Calculated properties

Formula  Case  Functional  Remark  Result
a-Si3N4 surface bearing 4.3 NH2 groups and 4.3 NH groups per nm²  reaction [C5H9O2]* + HfCl4 → Cl* + [C5H9O2]HfCl3 at a full inhibitor layer of pivalic acid (bound by tBuCOOH + NH2* → C5H9O2* + NH3; 3.4 per nm²), lateral cell area 1.16 nm², under 10 Pa of gas  transition-state theory on optB88-vdW//r2SCAN+rVV10  not checked against measurements; from a constrained structure, not a true saddle; its edge-sharing tetrahedra may be unusually reactive; one patch of a glass that a learned potential made; the slab has a lower form; with estimated vibrations  log10 of the forward rate constant from the adsorbed state (s⁻¹) at 250 °C -24.8
amorphous HfO2 surface bearing 6.7 OH groups per nm²  reaction O-H* + MoCl5 → O-MoCl4* + HCl at a full inhibitor layer of aniline (bound by aniline + OH* → C6H6N* + H2O; 4.2 per nm²), lateral cell area 1.19 nm², under 10 Pa of gas  transition-state theory on rev-vdW-DF2//r2SCAN+rVV10  not checked against measurements; one patch of a glass that a learned potential made; the adsorbed precursor is ionized, so this holds only at about one per cell; with estimated vibrations  log10 of the forward rate constant from the adsorbed state (s⁻¹) at 400 °C -10.2
amorphous Al2O3 surface bearing 7.2 OH groups per nm²  reaction O-[C4H12NSi]* + WF6 → O-WF5* + [C4H12NSi]F at a full inhibitor layer of bis(dimethylamino)dimethylsilane (bound by SiMe2(NMe2)2 + H* → SiC4H12N* + C2H7N; 1.8 per nm²), less one molecule per cell,, lateral cell area 1.11 nm², under 10 Pa of gas  transition-state theory on rev-vdW-DF2//r2SCAN+rVV10  not checked against measurements; an unconfirmed saddle; one patch of a glass that a learned potential made; other bonds change too; the slab has a lower form; with estimated vibrations  log10 of the forward rate constant from the adsorbed state (s⁻¹) at 400 °C 7.0
amorphous SiO2 with 4.1 OH per nm²  reaction O-[C4H12NSi]* + HfCp2Cl2 → O-Hf(C5H5)2Cl* + [C4H12NSi]Cl (HfCp2Cl2 = dichlorobis(cyclopentadienyl)hafnium) at a full inhibitor layer of bis(dimethylamino)dimethylsilane (bound by SiMe2(NMe2)2 + H* → SiC4H12N* + C2H7N; 2.1 per nm²), 1.45 nm² cell, gas at 10 Pa  transition-state theory on ωB97M-V//r2SCAN+rVV10  not checked against measurements; a higher saddle may lie on the way; one patch of a glass that a learned potential made; the slab has a lower form; with estimated vibrations  log10 of the forward rate constant from the adsorbed state (s⁻¹) at 250 °C -18.1